Calculated properties

We ran r²SCAN on CaMgZn in Cmcm and found that its ⟨q_Bader⟩(Ca) is 1.30 e, its ⟨q_Bader⟩(Mg) is 0.97 e and its ⟨q_Bader⟩(Zn) is -2.28 e.